Simulation summary

[PET-MAD, by classical dynamics] niobium vanadium carbide (NbV2C2) (space group R-3m, #166), temperature: 1600: mean linear thermal expansion from 300 K to 1600 K in dynamics under a universal potential = 8.0 10⁻⁶/K
[r2SCANh] GaB15As8P8 (space group C2): calculated band gap = 1.6 eV
[r2SCAN] antifluorite Mg2Ge, native magnesium interstitial: binding energy of one added Mg atom = -1.67 eV, voltage for one added Mg atom = -0.84 V, volume that one added Mg atom takes up = 11.1 Å³, change of the cell's net moment with one Mg atom added = 0.00 μB
[r2SCAN] magnesium iridium boride (MgIrB) (space group P6222, #180): net moment = 0.0 μB/atom
[r2SCAN] Ruddlesden–Popper SrNd2Al2O7(103) slab: surface energy = 1.6 J/m2
[G0W0@r2SCAN (with r2SCAN's spin-orbit coupling added)] pyrite-type CdSe2: calculated least direct gap by G0W0 with spin-orbit coupling = 1.85 eV, calculated excess of the least direct gap over the band gap by G0W0 with spin-orbit coupling = 0.24 eV
[r2SCAN+rVV10] CrB-type SrSi: elongation of the equilibrium shape = 1.18, flatness of the equilibrium shape = 1.21, share of the equilibrium shape on its main form of face = 65 %, mean surface energy of the equilibrium shape = 0.67 J/m², formation energy of a 5 nm particle = -0.407 eV per atom, sphericity of the equilibrium shape = 0.86
[r2SCAN] praseodymium platinum silicide (PrPtSi) (space group I41md, #109), (103)-oriented surface: surface energy = 1.4 J/m2
[r2SCAN+rVV10] BiRhTe (space group P213), (201) surface: surface energy = 1.2 J/m2
[vdW-DF-cx] rhombohedral Bi2Te3 (space group R-3m, #166): density = 7.84 g/cm³, energy above competing phases = -54 meV/atom; vs measured: density = 7.7 g/cm³ (tetradymite)
[r2SCAN] lanthanum copper tungsten oxide (LaCuW2O8) (space group P-1, #2): bulk modulus = 94 GPa
[r2SCAN] FeB-type LaSi: energy of formation = -0.8 eV/atom; vs measured: formation enthalpy = -130 kJ/mol, or -0.65 eV/atom (298 K)
[r2SCAN] silver hafnium nitride (AgHf4N3) (space group R-3m, #166): energy of formation = -1.4 eV/atom
[r2SCAN] D03 Fe3Ga(110) slab: adsorption energy of O by r2SCAN = -1.07 eV, adsorption energy of N by r2SCAN = -1.07 eV, adsorption energy of N less that of O by r2SCAN = 0.00 eV
[LDA] yttrium silicide (Y4Si3) (space group I-43d, #220): energy of formation = -0.8 eV/atom
[r2SCAN] niobium palladium germanide (NbPdGe) (space group Pnma, #62), (001)-oriented surface: work function = 4.3 eV
[rev-vdW-DF2] titanium niobium telluride (TiNb2Te6) (space group C2/m, #12): net moment = 0.0 μB/atom
[PBEsol] Sr-Bi compound SrBi3 (space group Pm-3m, #221), (110)-oriented surface: work function = 3.8 eV
[r2SCAN] zirconium molybdenum nitride (ZrMoN2) (space group Pnma, #62), (011)-oriented surface: work function = 2.7 eV
[r2SCAN] Al48HfGe11O96 (space group C2/m, #12): energy of formation = -3.0 eV/atom
[RPBE] Hf4GaSi (space group P4/mcc), (211) surface (remark: on (211), with the saddle 2.29 eV below the gas): barrier to splitting gaseous N2 in RPBE = 0.00 eV
[PET-MAD, by classical dynamics at 300 K] hafnium aluminum nitride (Hf3AlN) (space group Cmcm, #63), temperature: 1200: linear thermal expansion at 300 K in dynamics under a universal potential = 9.2 10⁻⁶/K
[r2SCAN] indium iridium oxide (InIrO4) (space group P2/c, #13): lead of parallel spins over the best other order = -17.4 meV per magnetic atom
[HSE06] Hg15Cd16RuO16Se16 (space group P1, #1): calculated band gap = 0.0 eV